[DFT-HSE06] Ca2BiAs in P4/mmm, no. 123, neutral bismuth vacancy (VBi), supercell of 32 atoms: density of states within about 0.4 eV of the Fermi level = 0.352 states/eV per atom